Calculated properties

amorphous In-Ga mixed oxide with a molar In-to-Ga ratio of 1:5, nearest metal to an H on metal at an O vacancy holding one H (charge -1; with two electrons trapped on metals) by HSE06 ΔSCF on r²SCAN geometries (remark: not checked against measurements; a learned potential made the glass; some sites may ionize in a larger cell; some sites include a lasting rearrangement of the glass; most sites are probably less stable than at charge +1) => Ga 2p binding energy shift scatter (1σ, 22 sites where the selected atom is Ga) 0.38 eV
amorphous Ga-Zn mixed oxide with a molar Ga-to-Zn ratio of 1:2, nearest metal to an H on metal at interstitial H (charge -1) by r²SCAN ΔSCF (remark: not checked against measurements; a learned potential made the glass; some sites include a lasting rearrangement of the glass; most sites probably have a lower form) => Ga 2p binding energy shift scatter (1σ, 7 sites where the selected atom is Ga) 0.20 eV, Zn 2p binding energy shift scatter (1σ, 22 sites where the selected atom is Zn) 0.26 eV
amorphous mixed oxide of indium, gallium and zinc in the atomic proportions 1:1:4, nearest metal to an H on metal at an O vacancy holding one H (charge +1) by HSE06 ΔSCF on r²SCAN geometries (remark: not checked against measurements; a learned potential made the glass; some sites include a lasting rearrangement of the glass) => Ga 2p binding energy shift scatter (1σ, 8 sites where the selected atom is Ga) 0.19 eV, Zn 2p binding energy shift scatter (1σ, 9 sites where the selected atom is Zn) 0.30 eV
amorphous In-Ga oxide (In:Ga = 2:1), nearest metal to an H on metal at interstitial H (charge -1) by HSE06 ΔSCF on r²SCAN geometries (remark: not checked against measurements; a learned potential made the glass; some sites aren't minima in HSE06; some sites include a lasting rearrangement of the glass; most sites probably have a lower form) => Ga 2p binding energy shift scatter (1σ, 11 sites where the selected atom is Ga) 0.22 eV